{"compound": "wurtzite GaN", "space_group": "P63mc", "system": "Cd on Ga's site next to Fe on Ga's site, charge 0, spin 2, about C1 symmetry, nucleus: Fe with 4 N at 1.85 to 1.96 Å, part of the defect and with the most spin", "method": "PBEsol on HSE06 geometries", "remark": "transition-metal guests' couplings missed their lab check; the orbital term is left out, and may be large", "isotropic ⁵⁷Fe hyperfine coupling a [MHz]": -11.3, "axial ⁵⁷Fe hyperfine coupling b (A∥ = a + 2b) [MHz]": 3.03}